Simulation summary

Within PET-OMat-S (machine-learned potential), RhNiV₂ (space group Cmcm) is found to have an alloy formation enthalpy from the Cmmm parent compounds VRh and VNi of -5.390 meV per atom.